PBE predicts that a 2D sheet of VOBr has a lattice constant a of 3.435 Å, a lattice constant b of 3.803 Å, a mean distance to the nearest neighbour of 2.150 Å, a height between the outermost atoms of 5.429 Å and a mean distance from V to its 4 nearest neighbours of 2.043 Å.